Calculated properties

[DFT (r2SCAN)] Na2CdPd2O6 in C2/m: r2SCAN band gap without spin-orbit coupling = 1.44 eV
[DFT (r2SCAN)] YIrZn in Pnma: Im ε_inter at ħω = 3 eV = 18, Im ε_inter at ħω = 5 eV = 5.6
[DFT (r2SCAN)] Fe2CoRhN in P4/mmm: C11 = 352 GPa, C12 = 134 GPa, C13 = 141 GPa, C33 = 444 GPa, C44 = 88.9 GPa, C66 = 78.6 GPa
[DFT (r2SCAN)] CaCoRhAs2 in I-4m2: density of states at the Fermi level = 0.36 per eV per atom